DFT results

1. Cd4Mg2SSe4Te (C2/m): PET-MAD-S 1.6 (machine-learned potential) (remark: doubtful: the cell and its end members may not have kept one structure) enthalpy of mixing ΔH_mix from the Immm end members MgCd2SSe2 and MgCd2TeSe2 3.671 meV atom⁻¹